DFT results

formula; case; method; remark; Δ(E_CBM − EF) at the top interface relative to the stoichiometric termination [eV]
ferroelectric Pca2_1 Hf0.5Zr0.5O2(001) film sandwiched between W(110) electrodes under short-circuit conditions; 8 cation monolayers, ordered alloy, bcc W epitaxially strained to the film, abrupt interfaces, single domain, cubic fluorite reference for P, modified top interface (outermost cations all La, 1/2 O vacancies per outermost cation), P directed from the top electrode into the film; r2SCAN+rVV10; not checked against measurements; 0.64
ferroelectric Pca2_1 Hf0.5Zr0.5O2(001) film sandwiched between Mo(110) electrodes under short-circuit conditions; 8 cation planes thick, ordered alloy, bcc Mo strained to fit the film, single domain, polarization counted from cubic fluorite, with Si in place of all the outermost cations at its top interface, polarized away from the top interface; TASK on r2SCAN+rVV10 geometries; not checked against measurements; -0.17
a shorted capacitor of tetragonal (P4mm) PbTiO3 (001) between RuO2-ended SrRuO3(001) electrodes; 17 cation planes thick, ending in PbO, cubic perovskite SrRuO3 strained to fit the film, abrupt single-domain model, with Sr in place of all the outermost cations at its top interface, polarized toward the top interface; RPBE on r2SCAN+rVV10 geometries; "not checked against measurements; carriers spilled into the film in r2SCAN+rVV10, so barriers and fields reflect a pinned band edge, not the interface; a band edge is near the Fermi level in r2SCAN+rVV10, so carriers may spill into the film in the reference capacitor"; -0.21
a shorted capacitor of tetragonal (P4mm) BaTiO3 (001) between SrO-ended SrRuO3(001) electrodes; 17 cation planes thick, ending in TiO2, cubic perovskite SrRuO3 strained to fit the film, abrupt single-domain model, with Al in place of all the outermost cations at its top interface, polarized toward the top interface; r2SCAN+rVV10; "not checked against measurements; sensitive to spin"; 0.95
short-circuited TiN(111)/Al0.67Sc0.33N(0001)/TiN(111) capacitor with a wurtzite film and Ti-terminated electrodes; 8 cation planes thick, ordered alloy with zigzag chains of the rarer cation, rock-salt TiN strained to fit the film, abrupt single-domain model, with 2/3 N added for each outermost cation at its top interface, polarized away from the top interface; r2SCAN+rVV10; "not checked against measurements; the electrode is strained by up to 5.6%; an electrode reconstructed"; 1.12
short-circuited metal-insulator-metal stack (metal: Pt(111), insulator: wurtzite Al0.67Sc0.33N(0001)); 8 cation planes thick, ordered alloy with zigzag chains of the rarer cation, fcc Pt strained to fit the film, abrupt single-domain model, with 1/3 N added for each outermost cation at its top interface, polarized toward the top interface; r2SCAN+rVV10; not checked against measurements; -0.04
ferroelectric Pca2_1 Hf0.5Zr0.5O2(111) film sandwiched between Ru(0001) electrodes under short-circuit conditions; 6 cation planes thick, ordered alloy, hcp Ru strained to fit the film, abrupt single-domain model, polarization counted from cubic fluorite, with Si in place of all the outermost cations at its top interface, polarized toward the top interface; PBEsol on r2SCAN+rVV10 geometries; "not checked against measurements; the film became distorted at an interface"; 0.26
short-circuited metal-insulator-metal stack (metal: Al(111), insulator: wurtzite Al0.67Sc0.33N(0001)); 8 cation planes thick, ordered alloy with zigzag chains of the rarer cation, fcc Al strained to fit the film, abrupt single-domain model, with 1/3 O added for each outermost cation at its top interface, polarized toward the top interface; LDA on r2SCAN+rVV10 geometries; "not checked against measurements; an electrode reconstructed; an electrode reconstructed in the reference capacitor"; -0.31
tetragonal PbTiO3(001) thin film (space group P4mm) with platinum (001) top and bottom electrodes shorted together; 17 cation planes thick, ending in PbO, fcc Pt strained to fit the film, abrupt single-domain model, with Ca in place of all the outermost cations at its top interface, polarized away from the top interface; RPBE on r2SCAN+rVV10 geometries; not checked against measurements; 0.18
shorted metal-ferroelectric-metal structure of Pca2_1 Hf0.5Zr0.5O2(001) with Ti-terminated TiN(111) as top and bottom electrodes; 8 cation planes thick, ordered alloy, rock-salt TiN strained to fit the film, abrupt single-domain model, polarization counted from cubic fluorite, with 1 O added for each outermost cation at its top interface, polarized away from the top interface; TASK on r2SCAN+rVV10 geometries; "not checked against measurements; the film became distorted at an interface; the reference film became distorted at an interface"; 0.70